Calculated properties

[optB88-vdW//rev-vdW-DF2] CO2(a) → CO(a) + O(a) on the Ru(0001) surface with a preadsorbed oxygen density of 11.8 atoms/nm², 1.02 nm² cell (remark: the same calculation in rev-vdW-DF2 missed its lab check on clean surfaces' barriers; it binds differently on the clean surface): ΔE_TS relative to the clean surface (gas-phase reference for both) = 1.37 eV
[RPBE//rev-vdW-DF2] the reaction MoF6* + H* → MoF5* + HF* on Mo(321) precovered with 10.8 H per nm², 1.11 nm² cell (remark: the barrier may be too low, as DFT didn't follow the whole path; only an estimate, as no saddle converged; the clean surface's value is doubtful): ΔE_TS relative to the clean surface (gas-phase reference for both) = 2.26 eV